## YF$_3$ in P$\bar{3}$c1, trigonal, (0001) surface, 10.4-Å-thick slab
HISS+SOC results
calculated VBM–CBM gap: 10.27 eV

## Al$_4$RuSc$_5$ in P4/mmm, tetragonal, (110) surface, 7.0-Å-thick slab
r2SCAN results
density of electronic states g(E) within roughly 0.2 eV on either side of the Fermi level: 0.811 states/eV per atom